Simulation summary

Formula & Space group & Functional & Remark & E$_{form}$ [eV per atom] \\
\hline
Cu$_{2}$CaSiS$_{3}$Se & Cm, #8 & DFT (PBEsol) & - & -0.8 \\
In4PAsBiSb & Pm & DFT (PBEsol) & - & 0.0 \\
Ti$_{2}$Ta$_{3}$Si$_{4}$ & P2$_{1}$/c, #14 & PET-OMat-S (machine-learned potential) & - & -0.6 \\
Ti$_{2}$VCr$_{2}$N$_{5}$ & R3m, #160 & MS1 & doubtful: it includes the strain energy of another functional's geometry & -1.2 \\